| formula | symmetry | system | method | result |
|---|---|---|---|---|
| BaLaNO | R3m | +1% biaxial strain parallel to (10-10) | HSE | theoretical smallest direct gap 2.051 eV; energy relative to the unstrained cell 1.321 meV/atom; mean in-plane stress, positive in tension 1.175 GPa |
| Sc2SSe2 | Immm | - | SCAN | theoretical smallest direct gap 1.350 eV |